Calculated properties

According to DFT-HSE06, an O vacancy in a stack of amorphous Al2O3 sandwiched between TiN(001) electrodes (7.1 Å from the electrode's outer plane at interface 1, in the amorphous Al2O3, at a site bonded to 3 Al, 8.6×10¹³ per cm²) (remark: one site in one model; includes a wider rearrangement of the stack; not checked against measurements) has a scavenging energy to move this site's O into the electrode (negative if favourable) (on an inner site of the electrode's N, which is pushed towards the interface or into it) of 4.58 eV.